DFT results

* gaseous NbMe3, name: trimethylniobium: ωB97X-D3(BJ) distance from the Nb centre to the nearest ligand C atom 2.152 Å, longest centre–ligand distance r_max(Nb–C) 2.163 Å, minimum C-Nb-C angle 116 degrees, largest C–Nb–C bond angle 125 degrees